{"formula": "orthorhombic Ga2PAs", "sg": "Pmn2_1", "case": "-1% biaxial strain in the (001) plane", "xc": "HSE06@PBE", "calculated min. direct gap [eV]": 2.041, "expt.": "GaP0.5As0.5 (alloy, F-43m): smallest direct gap = 2.04 eV (polycrystal, 1e+17 carriers per cm³, 300 K, electroreflectance)"}
{"formula": "orthorhombic GaSn", "sg": "Imm2", "case": "+2% biaxial strain in the (001) plane, other dimensions held", "xc": "PBE", "calculated E_gap [eV]": 0.0}
{"formula": "CuO", "sg": "P42/mmc", "xc": "PBEsol", "E_form [eV per atom]": -0.6, "expt.": "CuO (tenorite, C2/c): formation enthalpy = -157.3 kJ/mol (298 K)"}
{"formula": "monoclinic Ge3Si3N8", "sg": "C2", "case": "-2% uniaxial strain along [001]", "xc": "PET-OMAD-S (machine-learned potential)", "atomic volume [Å³/atom]": 10}
{"formula": "matlockite PbFCl", "xc": "PBE", "remark": "without LO-TO splitting", "highest phonon wavenumber at q = 0 (without LO–TO splitting) [cm^-1]": 276}
{"formula": "monoclinic MoVSn2S8", "sg": "C2/m", "xc": "LDA", "remark": "doubtful: it includes the strain energy of another functional's geometry", "E_form [eV per atom]": -0.6}
{"formula": "MgSnAs2", "sg": "R3m", "xc": "MACE-MPA-0 (machine-learned potential)", "atomic volume [Å³/atom]": 29}
{"formula": "rhombohedral GaAlAs2", "sg": "R3m", "case": "-0.8% biaxial strain in the (0001) plane", "xc": "PBEsol", "remark": "doubtful", "total (electronic + ionic) dielectric constant": 14}